Calculated properties

Compound	Symmetry	Case	Method	Remark	Electron affinity χ [eV]
CsYCdBr6	P312	(11-20) surface, 10.7 Å film	SOGGA	-	3.6
BaCo2F6 (11-20)	No. 162	5.3 Å film	r²SCAN+rVV10	-	3.7
In2Al3PAs4 (010)	No. 8	8.2 Å film	r2SCAN	-	4.0
zinc metasilicate (010)	No. 30	10.8 Å film	r²SCAN+D3(BJ)-ATM	-	3.5
tetragonal calcium tungsten oxide (101)	-	14.2 Å film	r2SCAN	-	1.8
ScVO3 (10-11)	No. 148	8.5 Å film	HSE06	-	1.9
La2ScTiO6 (010)	No. 14	5.7 Å film	HSEsol	doubtful: this k-mesh is coarse for a metal	1.8
Au2BrI	No. 101	nanosheet, 1 layer	HSE06+D3(BJ)	doubtful	2.7
AcTlSe2 (10-10)	No. 166	13.0 Å film	BEEF-vdW	-	3.4
Ra2CaSeO6 (110)	No. 225	11.7 Å film	PBEsol	-	3.4
SrAgTaS4 (001)	No. 11	7.7 Å film	r2SCAN	-	3.4
NaAlSe2	I4/mcm	(100) surface, 7.5 Å film	r²SCAN+D3(BJ)-ATM	-	3.2